RuO* dissociation to Ru* and O* on the Ru(10-15) surface / RPBE//rev-vdW-DF2 (remark: this method puts whole depositions too far uphill) / ΔE of reaction with adsorbates at infinite separation -0.05 eV